Simulation summary

At the hybrid DFT (HSE06) level, Na2VO3 (space group Pnma) shows a calculated E<sub>g</sub> of 3.62 eV. According to DD-r²SCANH with spin-orbit coupling, CsV3O8 (space group P21/m) has a calculated E<sub>g</sub> of 4.37 eV.